Q: What does r2SCAN ΔSCF on r2SCAN+rVV10 geometries give for a C atom (bonded to H, 2 C and Hf; one of 10 alike) of intact adsorbed HfCp2Cl2 on amorphous Al2O3 with 7.2 OH groups/nm² (coverage = 0.90/nm2) (remark: not checked against measurements; one small patch, and a learned potential made the glass; the surface is metastable, as it has a lower form)?
A: The initial-state part of the C 1s shift (relative to C bonded to H, 2 C and Hf in gaseous HfCp2Cl2) is -0.10 eV.

Task: estimate the r2SCAN ΔSCF on r2SCAN+rVV10 geometries result for a C atom (bonded to H, 2 C and Zr) of intact adsorbed ZrCp(NMe2)3 on bare CoSi2(111) slab whose topmost trilayer is Si–Co–Si (coverage = 0.91/nm2) (remark: not checked against measurements; partly dissociated, with a bond stretched by over 18%).
Answer: initial-state part of the C 1s shift (relative to C bonded to H, 2 C and Zr in gaseous ZrCp(NMe2)3, after adding the adsorbate-free surface's work function) 0.89 eV

Task: estimate the r2SCAN ΔSCF on r2SCAN+rVV10 geometries result for a C atom (bonded to 3 H and C; one of 6 alike) of intact adsorbed Mo(NtBu)2(NMe2)2 on bare Cu(111) (coverage 0.67 per nm²) (remark: not checked against measurements).
Answer: initial-state part of the C 1s shift (relative to C bonded to 3 H and C in gaseous Mo(NtBu)2(NMe2)2, after adding the adsorbate-free surface's work function) 1.61 eV

Task: estimate the r2SCAN ΔSCF on r2SCAN+rVV10 geometries result for a C atom (in C13H17HfO; bonded to H, 2 C and Hf; one of 8 alike) of reacted Hf(MeCp)2Me(OMe) (split into C13H17HfO (on O) and CH3 (on Ru)) on Ru(0001), with a quarter layer of O in hcp hollows (2×2) (coverage 0.57 per nm²) (remark: not checked against measurements; other products may be lower).
Answer: initial-state part of the C 1s shift (relative to C bonded to H, 2 C and Hf in gaseous Hf(MeCp)2Me(OMe), a mean over 8 such atoms, after adding the adsorbate-free surface's work function) 1.46 eV

Q: What does r2SCAN ΔSCF on r2SCAN+rVV10 geometries give for a C atom (bonded to O, and to O and Hf of the surface) of intact adsorbed CO on bare monoclinic HfO2(001) (coverage 0.95 per nm²) (remark: not checked against measurements; the surface is metastable, as it has a lower form; a bond of the surface opens)?
A: The initial-state part of the C 1s shift (relative to C bonded to O in gaseous CO) is 1.02 eV.

Q: What does PBEsol ΔSCF on HSE06 geometries give for a C atom (bonded to 4 Si at 1.79 to 1.86 Å; 2.7 Å from the defect's centre; 1.6 Å into the 4H-SiC from the interface at the Si face (0001) of 4H-SiC) at interstitial H (charge 0; spin moment 1 μB; 1.1 Å into the amorphous SiO2 from the interface at the Si face (0001) of 4H-SiC) in a stack of SiO2 (nitrided) on SiC (4H polytype, polar planes) (remark: atoms' shifts narrowly missed their lab check; one small model of the interface)?
A: The initial-state part of the C 1s shift (relative to the mean line inside the 4H-SiC without the defect) is -0.78 eV and the final-state (screening) part of the C 1s shift (relative to the mean line inside the 4H-SiC without the defect) is 0.10 eV.

Q: What does r2SCAN ΔSCF on r2SCAN+rVV10 geometries give for a C atom (bonded to 3 H and C; one of 4 alike) of intact adsorbed SiH3(NiPr2) on TiN(100) (clean surface) (coverage = 0.86/nm2) (remark: not checked against measurements)?
A: The initial-state part of the C 1s shift (relative to C bonded to 3 H and C in gaseous SiH3(NiPr2), after adding the adsorbate-free surface's work function) is 0.00 eV.

Task: estimate the r2SCAN ΔSCF on r2SCAN+rVV10 geometries result for a C atom (bonded to H, N and C; one of 2 alike) of intact adsorbed pyridine on amorphous Si3N4 slab with 4.3 F/nm² and 4.3 NH/nm² on its surface (coverage = 0.86/nm2) (remark: not checked against measurements; one small patch, and a learned potential made the glass; the surface is metastable, as it has a lower form).
Answer: initial-state part of the C 1s shift (relative to C bonded to H, N and C in gaseous pyridine) 1.76 eV

Q: What does r2SCAN ΔSCF on r2SCAN+rVV10 geometries give for a C atom (bonded to 2 H, O and C) of intact adsorbed EtOH on Cu2O(111) (clean surface) (coverage = 0.81/nm2) (remark: not checked against measurements; another termination may be more stable; the surface is metastable, as it has a lower form; includes a rearrangement of the slab)?
A: The initial-state part of the C 1s shift (relative to C bonded to 2 H, O and C in gaseous EtOH) is 1.58 eV.

Task: estimate the r2SCAN ΔSCF on r2SCAN+rVV10 geometries result for a C atom (bonded to O, and to Ga of the surface) of intact adsorbed CO on bare In0.5Ga0.5As(110) (coverage 0.69 per nm²) (remark: not checked against measurements; the alloy is an ordered stand-in).
Answer: initial-state part of the C 1s shift (relative to C bonded to O in gaseous CO) 1.45 eV

Task: estimate the r2SCAN ΔSCF on r2SCAN+rVV10 geometries result for a C atom (bonded to 3 F and C; C-F 1.33 to 1.37 Å, C-C 1.53 Å) of intact adsorbed hexafluoroacetylacetone (enol) on MgO(100) (clean surface) (coverage = 0.71/nm2) (remark: not checked against measurements; at best metastable, as a reacted form is lower; a bond of the surface opens).
Answer: initial-state part of the C 1s shift (relative to C bonded to 3 F and C in gaseous Hhfac, 1.34, 1.34, 1.34 and 1.52 Å from its heavy neighbours) -1.54 eV